Computed values

With DFT-PBEsol, we obtain for Ga4InCuSe8 (P-42m, No. 111) a softest optical mode frequency at q = 0 (negative if unstable) of 49.86 cm⁻¹. Calculations on SnBaCl4 (P4/mmm, No. 123) with hybrid DFT (HSE06) yield a stiffness matrix element C33 of 65.19 GPa, a stiffness matrix element C44 of 4.65 GPa, a polycrystalline Poisson's ratio ν (Hill average) of 0.370, a longitudinal acoustic velocity (polycrystalline average) of 3.661 km s⁻¹, a polycrystalline transverse sound velocity of 1.660 km s⁻¹ and a Debye temperature from elastic wave velocities of 179.0 K. With r²SCAN+D3(BJ), we obtain for IrTeF (P3m1, No. 156) a bulk modulus of 62 GPa. Calculations on Ga2Zn3Se6 (R3, No. 146) ((10-10) in-plane biaxial strain of -1%) with DFT (r2SCAN) yield an effective mass of electrons of 0.18 m_e. Calculations on Hf6TaZr (Amm2, No. 38) with WC yield a density of states within about 0.2 eV of the Fermi energy of 0.997 states/eV per atom. With DFT-PBEsol, we obtain for AlCo8NbTi2 (Fmmm, No. 69) ((001) in-plane biaxial strain of -1%) an average volume per atom of 11.4 Å³/atom. Calculations on SnZrSe2Te2 (P-3m1, No. 164) ((0001) in-plane biaxial strain of +1.5%) with HSE06+D3(BJ) yield a density of states within about 0.2 eV of the Fermi energy of 0.127 states/eV per atom. With DFT (r2SCAN), we obtain for CsHBr2 (I4/mcm, No. 140) (+1.5% shear, axes [110] and [001]) an E(ε) − E(0) of 0.116 meV per atom and a σ_shear of 0.072 GPa.